According to r2SCAN meta-GGA, LuHg2 (space group P6/mmm) has a volume per atom of 22.8 A^3/atom.

According to r2SCAN meta-GGA, Ca2BiMnTe4 (space group Imma) has a modulus of rigidity (G) of 21 GPa and an elastic modulus of 56 GPa.

At the r2SCAN meta-GGA level, dichromium carbide (space group Pnnm) shows a photon-energy span of the hyperbolic band of 0.00 eV, a metric chroma (C*) of 6, a L* of 78, an a* value of 4, a b* of 5 and a total solar absorptance of a smooth, flat surface of 43 %.

At the HSE06 hybrid DFT level, barium pyrocarbonate (space group Pc) shows a calculated direct gap Eg^dir of 7.19 eV, a calculated E_gap with SO coupling of 7.16 eV, a theoretical density of 3.45 g cm⁻³ and an energy relative to the most stable decomposition products of 26 meV/atom.

At the r2SCAN meta-GGA level, the (100) surface of Sc4C3 (space group I-43d) shows a surface energy per unit area of 1.89 J m⁻².

At the r2SCAN meta-GGA level, Ca7LuPd8 (space group Pm-3m) shows a theoretical density of 6.35 g cm⁻³, an energy relative to the most stable decomposition products of 5 meV/atom, a cohesive energy Ec of 3.94 eV atom⁻¹ and a DOS at EF of 0.31 per eV per atom.

At the r2SCAN meta-GGA level, Cs2RbH3 (space group P-3m1) shows a theoretical density of 3.21 g cm⁻³, an energy relative to the most stable decomposition products of 4 meV/atom and a cohesive energy Ec of 1.78 eV atom⁻¹.

At the r2SCAN meta-GGA level, YZrB4 (space group P6/mmm) shows a theoretical density of 5.55 g cm⁻³, an energy relative to the most stable decomposition products of -6 meV/atom, a cohesive energy Ec of 6.61 eV atom⁻¹ and a DOS at EF of 0.23 per eV per atom.

According to r2SCAN meta-GGA, Ca2YC6 (space group I4/mmm) has a total magnetic moment per atom of 0.00 μ_B/atom.

According to DD-r²SCANH, BeAlBS4 (space group I-4) has a calculated energy gap of 3.81 eV.

According to r²SCAN+rVV10, Ga3Mo4Se10S (space group P3) has a compression modulus of 41 GPa.

At the r2SCAN meta-GGA level, FeZn (110) (space group P4/mmm) shows a work function Φ of 4.37 eV.

According to r2SCAN meta-GGA, Ti4RuOs3 (space group R-3m) has a modulus of rigidity (G) of 138 GPa and an elastic modulus of 351 GPa.

According to GGA-PBEsol, ScZr3Ru4 (space group Im-3m) has an electrical resistivity of a square nanowire 8 nm wide at room temperature of 22.2 μΩ·cm.

According to r²SCAN+rVV10, from the optical spectrum, K2AgAu (space group Cmcm) has a plasma frequency of the Drude term of 2.80 eV.

According to r2SCAN meta-GGA, digallium trisulfide (space group Imm2) has a total magnetic moment per atom of 0.00 μ_B/atom.